Computed values

| crystal | space group | system | theory | remark | result |
|---|---|---|---|---|---|
| acidic Ge–O hydrolysis (cluster: GeCl<sub>2</sub>(OH)-OGeH<sub>3</sub>, model for: GeO<sub>2</sub>, etchant: aq. H<sub>3</sub>O⁺) | - | 3 further explicit waters, etchant at 1 mol/L, associative path | ωB97M-V/C-PCM//B3LYP-D4 | this method missed its lab check | ΔG(separated reactants → product complex) at 25 °C 45.4 kJ/mol |
| aqueous [Fe(C2O4)(H2O)4]⁺ | - | octahedral, sextet, ligand bound by 2 carboxyl O; ligand, in any protonation state: oxalate | B3LYP-D4/C-PCM with no outer waters | - | shortest Fe–ligand bond distance among the carboxyl O donors 1.952 Å; longest Fe–O(carboxyl) bond length 1.974 Å; shortest Fe–O(water) distance 2.078 Å; longest Fe–water bond distance 2.086 Å |
| otherwise clean Si(001)-(2×1) surface | - | band of the Si-Si stretch of SiH2 bonded to two Si (mixed with the motion of the slab's own bonds; the lower in wavenumber of 2 such; one mode per cell) at the reacting site before the step SiH2* → Si* + H2(g) (bridging the two atoms of one dimer (Si and Si)), 2.4 nm² cell | PBEsol | not checked against measurements; less sure, as it couples to atoms that were held; rough, from few k-points | I<sub>IR</sub> per cell (in-plane, x + y) 3.6 km/mol |
| rutile phase of TiO<sub>2</sub> | - | (101) film at +1% biaxial strain, space group P1 | r²SCAN+rVV10 | not checked against measurements; its symmetry isn't settled | O contribution to the valence band maximum 0.96; fraction of Ti character at the bottom of the conduction band 0.96 |
| F on O's site in amorphous InGaZnO4 of low density (5.53 g/cm³) | - | at an O site originally bonded to Ga at 1.83 Å, Zn at 1.98 Å, In at 2.16 Å, Zn at 2.49 Å | r²SCAN | a learned potential made the glass; not checked against measurements; one site in one model; in a larger cell the conduction band may take its electrons | trap depth E<sub>c</sub> − E<sub>t</sub> (+1/-1) -0.69 eV |
| rutile TiO2 with 1 Ge for Ti in 8 formula units | - | (110) film clamped to the lattice of MoO2, space group Cm, the ideal rutile cell's axes a ≤ b, single domain at 0 K and fixed strain | LDA | the same calculation in r2SCAN+rVV10 missed its lab check; for one orientation of the dopants; the cell is polar, so this may be a frozen ferroelectric's response; undoped rutile TiO2 comes out much too soft | effective out-of-plane k value over ±1 MV/cm 54.1; induced out-of-plane polarisation at a field of 1 MV/cm 4.71 μC/cm2; energy stored per unit volume at a through-thickness field of 1 MV/cm 2.33 J/cm³ |
| polar orthorhombic (Pca21) ZrO2 with Sc on 6.25% of the cation sites and compensating vacancies on 1.56% of the O sites | - | clamped to the polar phase's (001) plane at +1% biaxial strain, in its own lowest orientation, one quasi-random Zr30Sc2O63 cell | PBEsol | not checked against measurements | energy difference from the polar Pca2_1 film, E − E<sub>film</sub>(Pca2_1) -5.0 meV per formula unit |
| polar o-phase of HfO<sub>2</sub> (Pca2₁) | - | (101) film at -2% biaxial strain | r²SCAN+rVV10 | - | cell volume normalised by the number of cation sites 32.35 Å3; mean anion polar displacement (fluorite reference) 0.299 Å; average in-plane stress (positive = tensile, negative = compressive) -8.8 GPa |
| 2-atom Pd cluster on the bare GaN(10-10) surface | - | lowest form found, unreacted with the surface | HSE06+D3(BJ)//r²SCAN+rVV10 | the same calculation in r2SCAN+rVV10 missed its lab check | cluster binding energy per atom vs. separated adatoms on the surface (positive = bound) 0.11 eV; energy required to detach a single atom from the cluster onto the bare surface as an isolated adatom 0.23 eV; cluster binding energy per atom with respect to atoms in vacuum (> 0 if bound) 2.63 eV |
| WSi<sub>2</sub> (tungsten silicide) | I4/mmm | freestanding 1.14 nm thick membrane with (110) surface orientation, made, 5 atomic layers, 300 K, current along [1-10] | RPBE on rescaled r²SCAN geometries | not checked against measurements | ballistic electrical conductance per unit width with a rigid -0.2 eV shift of the Fermi level 8.02 G₀/nm; ballistic electrical conductance per unit width with a rigid -0.1 eV shift of the Fermi level 7.52 G₀/nm; ballistic electrical conductance per unit width with a rigid +0.1 eV shift of the Fermi level 7.66 G₀/nm; ballistic electrical conductance per unit width with a rigid +0.2 eV shift of the Fermi level 7.74 G₀/nm |
| bare Cu(111) | - | (cyclopentadienyl)tris(dimethylamido)hafnium adsorbed on a full inhibitor layer of 1-hexyne (bound by BuCCH → C6H9* + ½ H2; 6.1 per nm²), 1.48 nm² cell, gas at 10 Pa | transition-state theory on rev-vdW-DF2//r²SCAN+rVV10 | not checked against measurements; with estimated vibrations | log10 of the equilibrium fractional coverage by the intact molecule at 250 °C, ignoring reactions -12.0 |
| gas-phase dissociation Sr(allyl)2 → Sr(allyl) + allyl | - | - | B2GP-PLYP-D3(BJ)//ωB97X-D3(BJ) | not checked against measurements | BDE at 0 K 2.43 eV |